First-principles data

1. Ge(100)-(2×1) with H-Ge-Ge-H surface dimers (one H per dimer atom), reaction Ge-H* + HfCl4 → Ge-HfCl3* + HCl, 1.28 nm² cell, gas at 10 Pa: transition-state theory on rev-vdW-DF2//r²SCAN+rVV10 (remark: this method missed its lab check on sticking probabilities; with estimated vibrations) log10 of the net rate per site in s⁻¹ at 150 °C, for this reaction in the absence of competing ones -11.1, log10 of the net rate per site in s⁻¹ at 250 °C, for this reaction in the absence of competing ones -8.8, log10 of the net rate per site in s⁻¹ at 350 °C, for this reaction in the absence of competing ones -7.3, log10 of the net rate per site in s⁻¹ at 450 °C, for this reaction in the absence of competing ones -6.2
2. bare TiN(100) slab, reaction C3H7Cl2Si* + H2 → C3H8Cl2Si + H* at a full inhibitor layer of trichloro(propyl)silane (bound by Si(nPr)Cl3 → SiC3H7Cl2* + Cl*; 1.7 per nm²), 1.78 nm² cell, gas at 10 Pa: transition-state theory on r²SCAN+rVV10 (remark: this method missed its lab check on layers' densities and losses; the loss may only thin the layer) log10 of the net rate per site in s⁻¹ at 150 °C, for this reaction in the absence of competing ones -15.2, log10 of the net rate per site in s⁻¹ at 250 °C, for this reaction in the absence of competing ones -10.8, log10 of the net rate per site in s⁻¹ at 350 °C, for this reaction in the absence of competing ones -7.9, log10 of the net rate per site in s⁻¹ at 450 °C, for this reaction in the absence of competing ones -5.8
3. amorphous Al2O3 with 7.2×10¹⁴ OH/cm², reaction Mo(CO)6 → Mo(CO)5* + CO at a full inhibitor layer of octylphosphonic acid (bound by OctPO3H2 → OctPO3H2*; 4.5 per nm²), less one molecule per cell,, 1.11 nm² cell, gas at 10 Pa: transition-state theory on HSE06-D3(BJ)//r²SCAN+rVV10 (remark: not checked against measurements; a higher saddle may lie on the way; an unconfirmed saddle; one patch of a glass that a learned potential made; the reference layer relaxed to a lower form; the separated products may be too high; the slab has a lower form; with estimated vibrations) log10 of the net rate per site in s⁻¹ at 150 °C, for this reaction in the absence of competing ones -24.7, log10 of the net rate per site in s⁻¹ at 250 °C, for this reaction in the absence of competing ones -20.0, log10 of the net rate per site in s⁻¹ at 350 °C, for this reaction in the absence of competing ones -16.8
4. (001)-oriented monoclinic HfO2 with an aminated surface of 3.8 NH2 bridges and 3.8 OH bridges per nm², reaction O-H* + MoCl5 → O-MoCl4* + HCl, 1.06 nm² cell, gas at 10 Pa: transition-state theory on optB88-vdW//r²SCAN+rVV10 (remark: r2SCAN+rVV10 missed its lab check on sticking probabilities; the adsorbed molecule has a nearly broken bond; the slab has a lower form; with estimated vibrations) log10 of the net rate per site in s⁻¹ at 150 °C, for this reaction in the absence of competing ones 4.2, log10 of the net rate per site in s⁻¹ at 250 °C, for this reaction in the absence of competing ones 4.1, log10 of the net rate per site in s⁻¹ at 350 °C, for this reaction in the absence of competing ones 4.1, log10 of the net rate per site in s⁻¹ at 450 °C, for this reaction in the absence of competing ones 4.1
5. bare NiAl(110) slab, reaction Hf(NMe2)4 → C8H23HfN4* + H* (by C-H scission; Hf(NMe2)4 = tetrakis(dimethylamido)hafnium) at a full inhibitor layer of butanethiol (bound by BuSH → C4H9S* + ½ H2; 6.5 per nm²), less one molecule per cell,, 0.92 nm² cell, gas at 10 Pa: transition-state theory on r²SCAN+rVV10 (remark: not checked against measurements; a lower path may exist; a surface atom is drawn up, over an unknown barrier; from a constrained structure, not a true saddle; the final products' energy is unknown; the reference layer relaxed to a lower form; with estimated vibrations) log10 of the net rate per site in s⁻¹ at 150 °C, for this reaction in the absence of competing ones -53.1, log10 of the net rate per site in s⁻¹ at 250 °C, for this reaction in the absence of competing ones -44.3, log10 of the net rate per site in s⁻¹ at 350 °C, for this reaction in the absence of competing ones -38.2
6. amorphous SiO2 with 4.1×10¹⁴ OH/cm², reaction O-H* + Ru(EtCp)2 → O-Ru(EtCp)* + EtCpH (Ru(EtCp)2 = bis(ethylcyclopentadienyl)ruthenium) at a full inhibitor layer of benzoic acid (bound by PhCOOH + OH* → C7H5O2* + H2O; 3.4 per nm²), less one molecule per cell,, 1.45 nm² cell, gas at 10 Pa: transition-state theory on HSE06-D3(BJ)//r²SCAN+rVV10 (remark: not checked against measurements; one patch of a glass that a learned potential made; the slab has a lower form; with estimated vibrations) log10 of the net rate per site in s⁻¹ at 150 °C, for this reaction in the absence of competing ones -38.2, log10 of the net rate per site in s⁻¹ at 250 °C, for this reaction in the absence of competing ones -31.4, log10 of the net rate per site in s⁻¹ at 350 °C, for this reaction in the absence of competing ones -26.9
7. bare Ru(0001), reaction HfCl4 → HfCl3* + Cl* at a full inhibitor layer of acetone (bound by acetone → C3H5O* + ½ H2; 4.4 per nm²), less one molecule per cell,, 1.57 nm² cell, gas at 10 Pa: transition-state theory on optB88-vdW//r²SCAN+rVV10 (remark: not checked against measurements; from a constrained structure, not a true saddle; the inhibitors move aside, over an unknown barrier; the product can fall back, so it assumes a further step that takes 1 s; with estimated vibrations) log10 of the net rate per site in s⁻¹ at 150 °C, for this reaction in the absence of competing ones -0.5, log10 of the net rate per site in s⁻¹ at 250 °C, for this reaction in the absence of competing ones -0.8, log10 of the net rate per site in s⁻¹ at 350 °C, for this reaction in the absence of competing ones -2.7
8. clean tungsten (110) surface, reaction MoCl5 → MoCl4* + Cl* at a full inhibitor layer of benzoic acid (bound by PhCOOH → C7H5O2* + ½ H2; 2.0 per nm²), 1.48 nm² cell, gas at 10 Pa: transition-state theory on optB88-vdW//r²SCAN+rVV10 (remark: not checked against measurements; the inhibitors move aside, over an unknown barrier; the product can fall back, so it assumes a further step that takes 1 s; with estimated vibrations) log10 of the net rate per site in s⁻¹ at 250 °C, for this reaction in the absence of competing ones -1.3, log10 of the net rate per site in s⁻¹ at 400 °C, for this reaction in the absence of competing ones -3.5, log10 of the net rate per site in s⁻¹ at 550 °C, for this reaction in the absence of competing ones -5.3
9. bare Cu(111), reaction Ru(PhEt)(Et-chd) → Ru(PhEt)* + Et-chd* (Ru(PhEt)(Et-chd) = (1-ethyl-1,4-cyclohexadiene)(ethylbenzene)ruthenium) at a full inhibitor layer of 3-hexyne (bound by hexyne → C6H9* + ½ H2; 2.7 per nm²), 1.48 nm² cell, gas at 10 Pa: transition-state theory on r²SCAN+rVV10 (remark: not checked against measurements; a surface atom is drawn up, over an unknown barrier; from a constrained structure, not a true saddle; the final products' energy is unknown; with estimated vibrations) log10 of the net rate per site in s⁻¹ at 150 °C, for this reaction in the absence of competing ones -38.9, log10 of the net rate per site in s⁻¹ at 250 °C, for this reaction in the absence of competing ones -31.3, log10 of the net rate per site in s⁻¹ at 350 °C, for this reaction in the absence of competing ones -26.2
10. amorphous Si3N4 with 4.3 NH2 and 4.3 NH per nm², carrying the product of N-H* + MoO2(acac)2 → N-MoO2(acac)* + Hacac, reaction MoO2(acac)* + H2 → MoHO2* + Hacac, 2.33 nm² cell, gas at 10 Pa: transition-state theory on rev-vdW-DF2//r²SCAN+rVV10 (remark: not checked against measurements; its edge-sharing tetrahedra may be unusually reactive; one patch of a glass that a learned potential made; the precursor's own reaction is doubtful; the reference surface relaxed to a lower form; the slab has a lower form) log10 of the net rate per site in s⁻¹ at 150 °C, for this reaction in the absence of competing ones -13.0, log10 of the net rate per site in s⁻¹ at 250 °C, for this reaction in the absence of competing ones -10.0, log10 of the net rate per site in s⁻¹ at 350 °C, for this reaction in the absence of competing ones -8.0, log10 of the net rate per site in s⁻¹ at 450 °C, for this reaction in the absence of competing ones -6.5
11. clean molybdenum (110) surface, reaction [C6H12BO2]* + MoO2Cl2 → Cl* + [C6H12BO2]MoO2Cl* at a full inhibitor layer of pinacolborane (bound by HBpin → BC6H12O2* + ½ H2; 2.6 per nm²), 1.54 nm² cell, gas at 10 Pa: transition-state theory on optB88-vdW//r²SCAN+rVV10 (remark: not checked against measurements; from a constrained structure, not a true saddle; its electronic state is in doubt; the adsorbed precursor is ionized, so this holds only at about one per cell; the top may be a constrained point on the way into the layer; with estimated vibrations) log10 of the net rate per site in s⁻¹ at 250 °C, for this reaction in the absence of competing ones -4.2, log10 of the net rate per site in s⁻¹ at 400 °C, for this reaction in the absence of competing ones -3.4, log10 of the net rate per site in s⁻¹ at 550 °C, for this reaction in the absence of competing ones -2.8